DFT results

| crystal | system | functional | remark | Co 2p3/2 core-electron binding energy (CEBE) from E$_{F}$ on a scale anchored to one measured line [eV] |
|---|---|---|---|---|
| bare CoSi2(111), ending in a Si-Co-Si trilayer | surface Co atom (bonded to 7 Si, and to I of the adsorbate; 0.5 Å below the adsorbate-free surface's top heavy atom) beside reacted HI (split into I (on Co and Si) and H (on Co)), coverage 0.91 per nm² | r2SCAN ΔSCF on r2SCAN+rVV10 geometries | its lab check passed, but had no case like this; its calibration, in a metal, may not carry over; other products may be lower | 778.26 |
| bare (0001)-oriented ruthenium surface | Co atom (in C5H5Co; bonded to 5 C, and to 3 Ru of the surface) of the adsorbed product of the step Co(C5H5)(CO)* → Co(C5H5)* + CO* (earlier: CoCp(CO)2 dissociates at its bond to CO), 0.99 nm⁻² coverage | RPBE ΔSCF on r2SCAN+rVV10 geometries | its lab check passed, but had no case like this; not fully relaxed in its magnetic state; may be in another magnetic state; its calibration, in a metal, may not carry over; the product may have lower forms; less sure for a transition metal in a compound | 778.47 |